* palladium nickel silicide (PdNiSi) (space group P3m1), (11-20) facet, film 4.0 angstroms in thickness: GGA-PBEsol average distance from each atom to its closest neighbor 2.323 Å, z_max − z_min of the slab's atomic positions 2.828 Å, shortest interatomic distance d_min 2.259 Å
* Ge₃C(100) surface (space group P-4m2), film 16.3 angstroms in thickness: GGA-PBEsol average distance from each atom to its closest neighbor 2.148 Å, z_max − z_min of the slab's atomic positions 16.05 Å, shortest interatomic distance d_min 1.930 Å
* KCaCO₃F(11-20) surface (space group P-6m2), film 7.7 angstroms in thickness: GGA-PBE average distance from each atom to its closest neighbor 1.781 Å, z_max − z_min of the slab's atomic positions 7.252 Å, shortest interatomic distance d_min 1.268 Å
* intermetallic HfAuGa(11-20) surface (space group P-6m2), film 8.9 angstroms in thickness: GGA-PBE average distance from each atom to its closest neighbor 2.732 Å, z_max − z_min of the slab's atomic positions 7.230 Å, shortest interatomic distance d_min 2.525 Å
* chalcopyrite CuInSe₂(110) surface (space group I-42d), film 6.1 angstroms in thickness: GGA-PBEsol average distance from each atom to its closest neighbor 2.402 Å, z_max − z_min of the slab's atomic positions 4.496 Å, shortest interatomic distance d_min 2.325 Å
* PtPdGeSi(010) surface (space group Pmc2₁), film 18.5 angstroms in thickness: GGA-PBE average distance from each atom to its closest neighbor 2.446 Å, z_max − z_min of the slab's atomic positions 17.18 Å, shortest interatomic distance d_min 2.350 Å
* tantalum tungsten oxide (TaWO₄) (space group Cmmm), (010) facet, film 7.1 angstroms in thickness: GGA-PBE average distance from each atom to its closest neighbor 1.969 Å, z_max − z_min of the slab's atomic positions 6.980 Å, shortest interatomic distance d_min 1.887 Å
* Sc₂CSe(11-20) surface (space group P3m1), film 5.7 angstroms in thickness: GGA-PBE average distance from each atom to its closest neighbor 2.193 Å, z_max − z_min of the slab's atomic positions 4.591 Å, shortest interatomic distance d_min 1.979 Å